Simulation summary

1. bond-cleaving attack of HF, accompanied by AcOH, on the Si–N bond of the Si3N4 cluster model SiF3-N(SiH3)2 in water, 1 M pre-complexed etchant, +3 explicit H2O, associative route: LC-ωPBE-D3(BJ)/SMD//B3LYP-D4 (remark: this method missed its lab check) ΔG(INT3, adduct) vs. separated reactants at 25 °C -32.6 kJ/mol, ΔG for forming the fourth intermediate, an adduct, from the isolated reactants at 25 °C -20.3 kJ/mol, Gibbs energy at 25 °C of the fifth transition state, in which the silicon–nitrogen bond breaks, measured from the separate reactants -8.0 kJ/mol, relative free energy of the product complex (PC) at 25 °C, with the sum of the isolated reactants set to zero -34.7 kJ/mol
2. amorphous InGaZnO4 of low density (5.24 g/cm³), Ga atom (with a share of the trapped electrons; neighbours O at 1.88, 1.91 and 1.93 Å; nearest metal Ga at 2.67 Å; 1.6 Å from the defect) at an O vacancy (charge 0; the missing O was bonded to 2 Ga and 1 Zn; nearest metals Ga at 1.6 Å, Ga at 1.7 Å, Zn at 2.6 Å, Ga at 3.3 Å and Zn at 3.5 Å): HSE06 on r2SCAN geometries (remark: such values missed their lab check; a learned potential made the glass) nuclear quadrupole coupling constant C_Q of ⁷¹Ga -12.8 MHz, EFG asymmetry parameter η 0.03